an isolated pair of neutral Br and La atoms, lowest electronic state found, spin-unrestricted / scalar-relativistic r²SCAN / spin-squared expectation value ⟨S²⟩ at 1.3 Å: 6.01 / spin-squared expectation value ⟨S²⟩ at 1.4 Å: 2.48 / spin-squared expectation value ⟨S²⟩ at 1.5 Å: 2.01 / spin-squared expectation value ⟨S²⟩ at 1.6 Å: 2.01 / spin-squared expectation value ⟨S²⟩ at 1.8 Å: 2.00 / spin-squared expectation value ⟨S²⟩ at 2 Å: 2.00
an isolated pair of neutral He and Nb atoms, lowest electronic state found, spin-unrestricted / scalar-relativistic r²SCAN / spin-squared expectation value ⟨S²⟩ at 1.3 Å: 8.75 / spin-squared expectation value ⟨S²⟩ at 1.4 Å: 8.75 / spin-squared expectation value ⟨S²⟩ at 1.5 Å: 8.75 / spin-squared expectation value ⟨S²⟩ at 1.6 Å: 8.75 / spin-squared expectation value ⟨S²⟩ at 1.8 Å: 8.75 / spin-squared expectation value ⟨S²⟩ at 2 Å: 8.75
an isolated pair of neutral Cd and Sn atoms, lowest electronic state found, spin-unrestricted / scalar-relativistic r²SCAN / spin-squared expectation value ⟨S²⟩ at 0.35 Å: 2.02 / spin-squared expectation value ⟨S²⟩ at 0.4 Å: 2.02 / spin-squared expectation value ⟨S²⟩ at 0.45 Å: 2.02 / spin-squared expectation value ⟨S²⟩ at 0.5 Å: 1.00 / spin-squared expectation value ⟨S²⟩ at 0.6 Å: 0.00 / spin-squared expectation value ⟨S²⟩ at 0.7 Å: 0.00
isolated P⁰–Mo⁰ atom pair, spin-polarized (unrestricted), lowest state found / scalar-relativistic r²SCAN / spin-squared expectation value ⟨S²⟩ at 1.8 Å: 3.82 / spin-squared expectation value ⟨S²⟩ at 2 Å: 3.99